- HfSi2 contact to Si(001): r2SCAN with HSE06 band edges (remark: this method failed a lab check: a barrier's change on adding atoms) electron barrier 0.312 eV, hole barrier 0.807 eV [experiment: HfSi2 on Si: Schottky barrier for electrons 0.53 eV (n-type, highest reported value)]
- Fm-3m GdSb(100)/R32 Ni3Se2(10-11) interface: r2SCAN+rVV10 work of separation 0.901 J/m², shortest distance across 2.58 Å, contact potential -0.553 eV
- Fm-3m Pt(110)/I4/mmm Y2BiO2(103) interface, lattice match 4: r2SCAN+rVV10 work of separation 2.53 J/m², shortest distance across 2.15 Å, contact potential 1.80 eV
- amorphous Al2Ge2O7 deposited on GaN: r2SCAN with hybrid band edges (remark: a learned potential made the glass) hole barrier 1.82 eV
- F-43m InP(110)/Fm-3m HfO2(110) interface: r2SCAN+rVV10 with HSE06 band edges valence offset (film less substrate) 2.60 eV, conduction offset (film less substrate) -1.45 eV
- bilayer with PbO on top of MoSi2N4: r2SCAN+rVV10 binding energy 13.0 meV/Å², spacing 3.63 Å, interface dipole 0.138 eV
- Pa-3 CoS2(100)/I4_1/amd In2S3(001) interface: r2SCAN+rVV10 shortest distance across 2.74 Å, interface dipole -0.409 eV
- F-43m BeS(110)/P-3m1 La2O3(0001) interface: r2SCAN+rVV10 with HSE06 band edges valence offset (film less substrate) 1.32 eV, conduction offset (film less substrate) 0.128 eV
- single-layer MoTe2 on a Zn(10-10) electrode: r2SCAN+rVV10 with HSE06 band edges (remark: this method failed a lab check: a barrier's change between two contacts, against spectra) electron barrier 0.618 eV, hole barrier 0.758 eV
- P-43m Cu3TaSe4(110)/P6_3/mmc LiO(10-12) interface, lattice match 3: r2SCAN+rVV10 with HSE06 band edges valence offset (film less substrate) 1.54 eV, conduction offset (film less substrate) -0.424 eV
- P63/mmc Ti3Al(10-10) on P63mc BeO(11-20): r2SCAN+rVV10 with HSE06 band edges (remark: this method failed a lab check: a barrier's change between two metals on one substrate) electron barrier 4.40 eV, hole barrier 5.20 eV
- Im-3m Li(110) on Pm-3n Nb3Ge(110): r2SCAN+rVV10 work of separation 1.98 J/m², shortest distance across 2.52 Å, contact potential -1.09 eV
- bilayer with MoSe2 on top of In2Se3-up: HSE06 with r2SCAN's spin-orbit shift calculated lower sheet's gap 1.50 eV, calculated upper sheet's gap 1.79 eV
- I41/amd ScVO4(100) on P63/mmc MoTe2(0001): r2SCAN+rVV10 with HSE06 band edges valence offset (film less substrate) -3.44 eV, conduction offset (film less substrate) -0.511 eV
- bilayer with MoSSe on top of antimonene: r2SCAN+rVV10 with HSE06 band edges (remark: this method failed a lab check: barrier for holes) hole barrier from the lower sheet into the upper 0.697 eV
- P-3m1 La2O3(01-11) on P63/mmc CaIn2P2(0001), fit 2: r2SCAN+rVV10 work of separation 1.33 J/m², shortest distance across 2.10 Å, interface dipole -1.82 eV